Computed values

At the r2SCAN+rVV10 level, one Se atom on free-standing graphene with a 21.8° tilt boundary of pentagons and heptagons (remark: bonds of the sheet break open; the atom probably desorbs more easily than it passes) shows a zero-point correction to the barrier to pass through the sheet from where it lands of 0.02 eV.

According to r2SCAN+rVV10, the system of one S atom and a single unsupported 1H-WSe2 sheet without defects (remark: bonds of the sheet break open; the guest pulls one of the sheet's atoms from its place; a trap on the path costs more to leave; the atom probably desorbs more easily than it passes) has a zero-point correction to the barrier to pass through the sheet from where it lands of 0.03 eV.